Computed values

| compound | space group | case | method | remark | result |
|---|---|---|---|---|---|
| Al1 Cu1 S2 | Pmc2<sub>1</sub> | carriers: electrons | a thermal average over PBEsol's bands (fitted to HSE06's) | - | HSE06 conductivity effective mass of electrons 0.280 mₑ |
| Cd1 Cu4 O8 Zn1 | F-43m | - | r²SCAN | - | D<sub>calc</sub> 6.22 g/cc; E<sub>hull</sub> (compound itself excluded from the hull) 58 meV/atom; crystal binding energy relative to isolated atoms 3.76 eV atom⁻¹ |
| O8 Sn1 Zr3 | P2 | - | HSE06 | - | calculated E<sub>g</sub>^dir 5.36 eV; D<sub>calc</sub> 5.88 g/cc; E<sub>hull</sub> (compound itself excluded from the hull) 42 meV/atom |
| GaSiCN | R3m | (01-15) surface | r²SCAN | may be polar | surface energy γ 3.14 J/m² |
| Au4SiO8 | I41/a | - | r²SCANh | - | calculated bandgap energy 1.34 eV |
| Li5Si2B12 | Amm2 | - | r²SCAN | - | atomic volume 10.7 Å3/atom |
| CaPd3O6 | Cmmm | - | r²SCAN | - | heat of formation -1.16 eV atom⁻¹ |
| GeRe2O6 | Pbcn | - | r²SCAN | - | Λ<sub>50</sub> at 300 K (phonon BTE, r2SCAN) 104.8 nm; four-phonon scattering rate of heat-carrying phonons normalized to their total rate at 300 K (Boltzmann equation, r2SCAN functional) 1.0 % |
| Nb9 O40 Sc10 Ta1 | C2 | - | r²SCAN | - | rigidity modulus 95 GPa; Young's modulus E 246 GPa |
| Ge2 Hf1 N4 | R-3m | wavelength: 450, thickness: 2000, diameter: 50, bias: 3, gap: HSE06, bands: semilocal | AMSET (on r²SCAN's bands) | - | electron mobility in the photodiode 293.6 cm2/V·s; photodiode hole mobility μ<sub>h</sub> 50.5 cm2/V·s |
| B4 Nb1 Ti2 Zn1 | P-6m2 | - | r²SCAN | - | D<sub>calc</sub> 5.64 g/cc; E<sub>hull</sub> (compound itself excluded from the hull) 136 meV/atom; crystal binding energy relative to isolated atoms 5.99 eV atom⁻¹; DOS at E<sub>F</sub> 0.34 per eV per atom |
| Ba1 O13 Ti4 Zr2 | C2/m | - | r²SCANh | - | net magnetization 0.00 μ_B/atom |